* Ru(0001) (clean surface), Cr atom (bonded to 6 C, and to 3 Ru of the surface) of intact adsorbed Cr(CO)6, coverage = 0.99/nm2: RPBE ΔSCF on r2SCAN+rVV10 geometries (remark: not checked against measurements; at best metastable, as a reacted form is lower; less sure for a transition metal in a compound) XPS chemical shift of Cr 2p3/2 vs. Cr bonded to 6 C in Cr(CO)₆(g) (adsorbate-free surface work function added) -2.35 eV